PW91 predicts that Os2P2NI (Pc) (remark: doubtful: it includes the strain energy of another functional's geometry) has a ΔEf of 0.41 eV atom⁻¹.
PBE+D3(BJ) gives TaWS₂Se₂ (P3m1, No. 156) a ΔEf of -0.86 eV atom⁻¹.